Formula	Symmetry	Case	Method	Result
foordite SnNb₂O₆	-	-	r2SCAN meta-GGA	conduction-band effective mass 1.59 mₑ
Ga₃Se₂	#166	-	DFT (PBEsol)	heat of formation -0.32 eV per atom
Li₂HgGeS₂Se₂	#42	-1% (001) biaxial strain	DFT (PBEsol)	E_strained − E_unstrained 0.826 meV atom⁻¹; mean biaxial stress (tension positive) -0.598 GPa
CuIn₆Sb₂	#189	P6̄2m-type order, 42% pairs of dissimilar atoms	r2SCAN meta-GGA	near-Fermi-level density of states (DOS, window half-width ≈ 0.4 eV) 0.429 states/eV per atom; total energy minus that of the P6̄2m configuration in which 50% of pairs are unlike 49.33 meV atom⁻¹
Cd4GeSTe4	I4mm	-	HSE12	calculated band gap 0.00 eV
ordered Ga₀.₈₇₅Al₀.₁₂₅S	#156	+2% (0001) biaxial strain	HSE06+D3	conduction-band effective mass 0.64 mₑ
FeCoPd₆	#123	-0.75% (001) biaxial strain	PET-OMat-S (machine-learned potential)	E_strained − E_unstrained 0.865 meV atom⁻¹; mean biaxial stress (tension positive) -1.285 GPa
Na₃CrO₄	#121	-	r2SCAN meta-GGA	near-Fermi-level density of states (DOS, window half-width ≈ 0.2 eV) 0.272 states/eV per atom; spin polarisation near the Fermi level 100 %; largest single-site spin moment (m_max) 0.943 μ_B